When Ir1 Ni1 O6 Sr2 [I4/m] (at 8 GPa) is calculated with MACE-MPA-0 (machine-learned potential), the volume is 12.0 Å³ per atom.

When a 2D sheet of Ge (germanium) is calculated with PBE+D3(BJ) (remark: doubtful), the work function is 4.42 eV.